Simulation summary

When the reaction Mo((CH3)3CN)2Cl2* + O* → Mo(CH3C(CH2)(CH3)N)((CH3)3CN)Cl2* + OH* on Mo(110) is calculated with r2SCAN+rVV10//rev-vdW-DF2 (remark: the same calculation in rev-vdW-DF2 missed its lab check), the activation barrier from the separately adsorbed reactants is 1.27 eV.
We ran rev-vdW-DF2 on the elementary step CCCHO* + O* → CCCO* + OH* on Ru(10-15) (remark: this method missed its lab check) and found that its activation barrier from the separately adsorbed reactants is 1.67 eV.
When the reaction Rh(C2H4)2(Cp)* + O* → Rh(cyclo[CCHCHCHCH])(C2H4)2* + OH* on Rh(111) precovered with 10.2 O per nm² (1.57 nm² cell) is calculated with RPBE//rev-vdW-DF2 (remark: includes a transfer of charge that depends on the cell, and is probably overstated), the activation barrier from the separately adsorbed reactants is 1.20 eV.
When the elementary step CH2* + O* → CH* + OH* on Ir(211) is calculated with optB88-vdW//rev-vdW-DF2 (remark: the same calculation in rev-vdW-DF2 missed its lab check), the activation barrier from the separately adsorbed reactants is 1.72 eV.